the gas-phase dissociation PtH → Pt + H by ωB97M-V//ωB97X-D3(BJ) (remark: not checked against measurements; a ground state's spin is unsure) -> bond dissociation energy at 0 K 3.43 eV
cleavage of the NbCl<sub>4</sub>(NH<sub>3</sub>)–Cl bond in gas-phase NbCl<sub>5</sub>(NH<sub>3</sub>) by ωB97M-V//ωB97X-D3(BJ) (remark: not checked against measurements) -> bond dissociation energy at 0 K 2.80 eV
gas-phase dissociation HtBu-amd → (CH3)3CNHC(CH2)NC(CH3)3 + H, parent molecule: N,N'-di-tert-butylacetamidine by PBE0-D3(BJ)//ωB97X-D3(BJ) (remark: not checked against measurements) -> bond dissociation energy at 0 K 3.94 eV
reaction Nb(O)H₂(g) → NbH₂(g) + O(g) by B2GP-PLYP-D3(BJ)//ωB97X-D3(BJ) (remark: not checked against measurements) -> bond dissociation energy at 0 K 7.99 eV
cleavage of the InClBr–Br bond in gas-phase InClBr<sub>2</sub> by r2SCAN-D4//ωB97X-D3(BJ) (remark: not checked against measurements) -> bond dissociation energy at 0 K 3.13 eV
the gas-phase dissociation IrI2 → IrI + I by r2SCAN-D4//ωB97X-D3(BJ) (remark: not checked against measurements; includes a large, rough spin-orbit shift) -> bond dissociation energy at 0 K 3.04 eV
gas-phase dissociation GeCl2(NHMe2) → GeCl2 + HNMe2 by ωB97M-V//ωB97X-D3(BJ) (remark: not checked against measurements) -> bond dissociation energy at 0 K 1.14 eV
gas-phase dissociation AsCl2(OtBu) → AsCl(OtBu) + Cl by PBE0-D3(BJ)//ωB97X-D3(BJ) (remark: not checked against measurements) -> bond dissociation energy at 0 K 3.31 eV
gas-phase dissociation SnMeF3 → SnF3 + CH3 by CCSD(T)//ωB97X-D3(BJ) (remark: not checked against measurements) -> bond dissociation energy at 0 K 3.13 eV
the gas-phase dissociation SeOBr2 → SeBr2 + O by CCSD(T)//ωB97X-D3(BJ) (remark: not checked against measurements) -> bond dissociation energy at 0 K 3.54 eV
gas-phase dissociation Sn(nBu)Cl2 → Sn(nBu)Cl + Cl by r2SCAN-D4//ωB97X-D3(BJ) (remark: not checked against measurements) -> bond dissociation energy at 0 K 2.74 eV
the gas-phase dissociation InHF → InF + H by r2SCAN-D4//ωB97X-D3(BJ) (remark: not checked against measurements) -> bond dissociation energy at 0 K 0.85 eV